DFT results

Na4Ni3ZnF12 (space group Im-3m) was studied in PBE+U, where its energy of formation equals -2.60 eV per atom.
ordered W₀.₇₅Mo₀.₂₅S₁.₅Se₀.₅ (space group P3m1) (uniaxial strain ε = -1.5% along [112̄0]) was studied in PBE+D3(BJ), where its lattice constant a equals 3.177 Å, its lattice constant c equals 24.57 Å, its density equals 7.783 g/cm³, its mean distance to the nearest neighbour equals 2.420 Å, its shortest distance from W to its first shell of neighbours equals 2.398 Å and its longest distance from W to its first shell of neighbours equals 2.530 Å.